## LiPd6Ge in Fm-3m
r²SCAN results
crystallographic density Dx: 10.28 g cm⁻³
decomposition energy (negative if stable): 67 meV per atom
cohesion energy: 4.08 eV atom⁻¹
DOS at the Fermi level: 0.86 per eV per atom

## ZrTi2Te in #63
r²SCAN results
crystallographic density Dx: 6.57 g cm⁻³
decomposition energy (negative if stable): 4 meV per atom
cohesion energy: 4.85 eV atom⁻¹
DOS at the Fermi level: 0.59 per eV per atom